Calculated properties

Si substituting for In in hexagonal InGaO3 (space group P63/mmc) (1 in 6) was studied in DFT-LDA, where its substitution energy E<sub>sub</sub> equals -1.2 eV.